Calculated properties

Within DFT-r2SCAN, ScFe6Ge6(10-11) (space group P6/mmm, no. 191) (slab thickness = 11.3 Å) (remark: not the ground state) is found to have a surface energy σ of 1.42 J m⁻².
Within DFT-r2SCAN, SrYCuSe3(010) (space group P21/m, no. 11) (slab thickness = 8.1 Å) is found to have a surface energy σ of 0.75 J m⁻².